Task: estimate the PBE0-D3(BJ)//ωB97X-D3(BJ) result for the gas-phase dissociation SbH2(NHtBu) → SbH2 + NHtBu (remark: not checked against measurements).
Answer: bond dissociation energy at 0 K 2.25 eV

Q: What does optB88-vdW on rev-vdW-DF2 geometries give for an ordered monolayer of the amine C6H7N (R-NH2 → RNH2*, R = phenyl) on bare Pd(111) surface (remark: this kind of calculation missed its lab check; r2SCAN+rVV10's magnetism here may be an artefact; at one density or more, not every molecule is bonded to the surface; at one density or more, without spin, though the layer may be magnetic)?
A: The surface coverage that minimizes the energy per molecule (out of 3.81, 4.36 and 5.09) is 3.81 molecules/nm².

Q: What does HSE06 give for N$_\text{O}$–N$_\text{O}$ in hexagonal lanthanum(III) oxide (charge +1, spin 1/2, on the O site with 6 La at a mean 2.73 Å and the O site with 4 La at a mean 2.39 Å, about Cs symmetry, nucleus: O with 4 La at 2.35 to 2.43 Å, 4.96 Å from the atom with the most spin) (remark: this charge is never the stable one)?
A: The isotropic part of the ¹⁷O hyperfine tensor is -2.86 MHz, the uniaxial hyperfine constant b of the oxygen-17 nucleus (A∥ = a + 2b) is -0.76 MHz, the ¹⁷O quadrupole coupling constant is -0.56 MHz, the η is 0.02, the N↑ − N↓ in the atom's Voronoi cell is 0.004 electrons and the integrated p spin density inside the atomic PAW sphere is 0.003 electrons.

Q: What does PW6B95-D3(BJ)//ωB97X-D3(BJ) give for the gas-phase ligand exchange Al(C$_{2}$H$_{5}$)$_{2}$(CH$_{3}$) + Al(CH$_{3}$)$_{3}$ → 2 Al(C$_{2}$H$_{5}$)(CH$_{3}$)$_{2}$ (remark: not checked against measurements)?
A: The heat of reaction ΔH at 298 K is -0.3 kJ mol⁻¹.

Q: What does HSE06 give for threefold-coordinated Si atom bonded to two Si and one O, close to the Al$_{2}$O$_{3}$/Si(001) interface (0.6 Å into the Si from interface 1, the upper (001) face of Si against Al2O3, total charge 0, reaction: Si-H + NH3 → Si-NH2 + H2) (remark: one path at one site in one model; the bonds that change differ from those named; the products have a lower arrangement; not checked against measurements)?
A: The energy of the final state with respect to the neutral passivated site alone and a free NH$_{3}$ molecule is 0.96 eV.

Q: What does r2SCAN+rVV10 give for the reaction Zr-O + NH3 → Zr-NH2 + H-O of one molecule with one Zr-O bond in glassy ZrSiO$_{4}$ (one 1.93 Å bond screened for low saddle-point and product energies, nearest neighbours 7 O for the attacked Zr and 2 Zr for the leaving O, whose bond angle is 116°) (remark: a learned potential made the glass; other bonds change too; the attacked bond doesn't fully break)?
A: The zero-point energy correction to the transition-state energy relative to the free gas and the empty glass is 0.00 eV and the zero-point vibrational energy correction to the reaction energy (isolated molecule and bare glass as reactants) is 0.11 eV.

Q: What does rev-vdW-DF2 give for the dissociation of adsorbed (CH3)2NNH2 into adsorbed CH3N(CH2)NH2 and H on N(CH3)2-precovered Mo(110) (4.5 N(CH3)2 per nm²) (in-plane cell area 1.12 nm²) (remark: the barrier may be too high, as the path starts above the reactants' lowest state; the layer rearranges into a higher form than its reference, and a lower one may exist)?
A: The C-H bond length in the transition state (breaking bond) is 1.42 angstrom, the transition-state imaginary-mode wavenumber with immobile slab atoms, sign dropped is 1036 cm^-1, the net charge on the adsorbate at the saddle point (Bader partitioning) is -0.34 e and the ΔZPE‡ (forward) is -0.16 eV.

Q: What does r2SCAN give for Al$_\text{Zr}$–Ta$_\text{Hf}$ in HfZrO$_{4}$ (HZO) (space group Pc) (polar o-phase, (001) planes stacked Hf/Zr/Hf/Zr, q = -2)?
A: The atoms-in-molecules (AIM) charge of one oxygen atom 0.7 Å from the defect's center is -1.36 e, the atoms-in-molecules (AIM) charge of one oxygen atom 2.1 Å from the defect's center is -1.38 e, the atoms-in-molecules (AIM) charge of one oxygen atom 2.3 Å from the defect's center is -1.31 e, the atoms-in-molecules (AIM) charge of one oxygen atom 2.6 Å from the defect's center is -1.34 e, the atoms-in-molecules (AIM) charge of one oxygen atom 2.8 Å from the defect's center is -1.42 e and the atoms-in-molecules (AIM) charge of one zirconium atom 2.9 Å from the defect's center is 2.38 e.

Q: What does r2SCAN+rVV10 on rev-vdW-DF2 geometries give for an ordered monolayer of the carboxylic acid C19H38O2 (R-COOH → RCOO* + ½ H2, R = octadecyl) on bare ZrN(100) (remark: not checked against measurements; a small difference, which magnifies errors)?
A: The differential reaction energy per molecule from 3.18 to 3.82 molecules/nm² (negative = favorable) is -5.0 eV and the differential reaction energy per molecule from 3.82 to 4.77 molecules/nm² (negative = favorable) is -4.3 eV.

Task: estimate the PBEsol result for atomic boron adsorbed on the (0001) surface of Ru (ruthenium metal) (space group P6$_{3}$/mmc) (unreconstructed, with the A step (close-packed, with a square microfacet), on the vicinal (01-19) surface with terraces 10.5 Å wide on average, between A and B steps in turn, one B per 8.1 Å of step, with B at the step, in an fcc hollow, bonded to 1 Ru of the step's foot and 2 Ru of the terrace).
Answer: vertical position with respect to the bulk-terminated step edge (positive upward) -0.86 angstrom, lateral offset from the unrelaxed step edge toward the lower terrace 3.11 angstrom and shortest B-Ru interatomic distance 2.00 angstrom

Task: estimate the PBE0-D3(BJ) on r2SCAN+rVV10 geometries result for the reaction Si-O + HBr → Si-Br + H-O of one molecule with one Si-O bond in Si$_{30}$C$_{10}$O$_{55}$H$_{30}$ model of organosilicate glass (SiCOH) with a methyl-to-silicon ratio of 1:3 (at one Si–O–Si linkage of 122°, 1.65 Å breaking bond selected for a low-energy saddle point, target Si bonded to 3 O and 1 C, leaving O to 2 Si) (remark: the same calculation in r2SCAN+rVV10 missed its lab check on reaction energies; the glass is a bond-switching model).
Answer: Δ$_{r}$E relative to the infinitely separated molecule and glass, negative if exoergic 0.13 eV

Q: What does r2SCAN give for an O atom (bonded to 3 Ga; 1.77 Å from the defect) at interstitial H (charge -1; as a hydroxyl; nearest metals Ga at 2.3 Å, Ga at 2.5 Å, In at 2.6 Å, Ga at 2.6 Å and In at 2.9 Å) in amorphous InGaO_x (In/Ga = 1/1) (remark: not checked against measurements; a learned potential made the glass; metals trap two of the electrons, and in HSE06 such forms are almost never as stable as charge +1; includes a lasting rearrangement of the glass; without the cell's charged background, about 0.2 eV higher per unit of positive charge; with the core hole its sign may differ)?
A: The O 1s BE shift (initial state only) vs. mean O BE of the defect-free film is 0.16 eV and the initial-state contribution to the O 1s binding energy shift, referenced to the same atom with no defect present is 0.14 eV.

Q: What does PBEsol give for perovskite BaTiO3 with 4 Y for Ba and 4 Al for Ti in 8 formula units (one quasi-random cell, stress-free, space group P1, pseudocubic axes a ≤ b ≤ c) (remark: not checked against measurements)?
A: The lattice parameter a is 3.828 angstrom, the b lattice parameter is 3.840 angstrom, the c-axis length is 3.898 angstrom and the V/f.u. is 57.30 Å3.

Q: What does ωB97X-D3(BJ) give for the transition state of the gas-phase reaction HfI4 + Si(OH)(CH3)(OSiH3)2 → Hf(OSi(CH3)(OSiH3)2)I3 + HI (singlet path; second reactant: a molecular model of a silanol beside a methyl; surface modeled: a low-k organosilicate) (remark: another of the model's groups binds in the highest saddle, which may lie too low)?
A: The length of the additional Hf-O bond between the two reactants is 2.31 angstrom, the Mayer bond order (MBO) of the additional Hf–O bond linking the reactants is 0.32 and the Hirshfeld charge of the first reactant fragment is 0.03 e.

Q: What does harmonic transition-state theory on optB88-vdW//rev-vdW-DF2 give for the reaction IrO(MeCp)* → Ir(MeCp)* + O* on Ir(100) (remark: the same calculation in rev-vdW-DF2 missed its lab check on barriers; an adsorbate's ring lies on the surface, and has nearly left its metal)?
A: The log10 of the forward rate constant in s⁻¹ at 200 °C is 6.5, the log10 of the forward rate constant in s⁻¹ at 300 °C is 7.5 and the log10 of the forward rate constant in s⁻¹ at 400 °C is 8.3.

Q: What does r2SCAN+rVV10 give for an Au$_\text{i}$ center in zinc-blende ZnTe (remark: this charge state isn't settled)?
A: The Bader charge of the Au atom in charge state +1 is -0.30 e and the Bader charge of the Au atom in charge state -1 is -0.71 e.